- H interstitial near the SiO2/Si(001) interface (model 2), 1.1 Å into the Si from interface 1, bonded to 2 Si at charge +1, bonded to 1 Si at charge -1: HSE06 (remark: one site in one model; a metastable level; includes a wider rearrangement of the stack; this method missed its lab check; includes rebonding) ε_vert(0→+1) − EV(Si) 0.48 eV, reorganization energy in the final charge state, q = 0 → +1 0.40 eV, mass-weighted displacement ΔQ between charge states +1 and 0 2.8 amu^½ Å
- V_Si near the interface of HfO2-capped SiO2 on Si(001), 7.2 Å into the Si from interface 1, the upper (001) face of Si against SiO2, at a site bonded to 4 Si: HSE06 (remark: one site in one model; the defect moves or rebonds away from this site; this method missed its lab check; includes rebonding) ε_vert(-1→-2) − EV(Si) 1.15 eV, reorganization energy in the final charge state, q = -1 → -2 0.20 eV, ε_vert(-2→-1) − EV(Si) 0.68 eV, reorganization energy in the final charge state, q = -2 → -1 0.27 eV, mass-weighted displacement ΔQ between charge states -1 and -2 3.9 amu^½ Å
- V_N near the Si3N4/Si(111) interface, 2.4 Å into the amorphous Si3N4 from interface 1, at a site bonded to 3 Si: HSE06 (remark: one site in one model; one charge is only metastable; this method missed its lab check; includes rebonding) ε_vert(0→+1) − EV(Si) -0.14 eV, reorganization energy in the final charge state, q = 0 → +1 2.79 eV, mass-weighted displacement ΔQ between charge states +1 and 0 5.6 amu^½ Å